DFT-HSE06 predicts that Al4AsSb3 (11-20) [R3m] (d_slab = 8.5 Å) has a conduction band minimum below the vacuum level of 3.9 eV.